Computed values

| crystal | space group | case | theory | remark | result |
|---|---|---|---|---|---|
| Nd2TiVO6 | #13 | - | DFT-r2SCAN | - | ΔH_f -3.38 eV per atom |
| Ti3Mn2H2 | #139 | - | DFT-r2SCAN | - | V/N 11.3 Å³/atom |
| Zr3B2P8O24F10 | P-1 | - | r2SCAN+rVV10 | - | ρ_calc 3.13 g/cc; E_coh per atom 5.75 eV per atom |
| CuNi2PtO5 | #65 | - | r2SCAN+U | - | V/N 10.5 Å³/atom |
| Zr3V5Bi | #40 | - | DFT-r2SCAN | the magnetic order is undecided | net magnetization 0.14 μB per atom |
| IrSe3 | P-1 | no spin | r2SCAN+rVV10 | - | ρ_calc 8.92 g/cc; E_coh per atom 4.27 eV per atom; DOS at the Fermi level 0.192 per eV per atom |
| MnGa3As4 | #215 | - | DFT-r2SCAN | - | V/N 22.9 Å³/atom |
| ZnPtO2 | #131 | - | DFT-r2SCAN | - | ρ_calc 9.75 g/cc; E_coh per atom 4.08 eV per atom; DOS at the Fermi level 0.229 per eV per atom |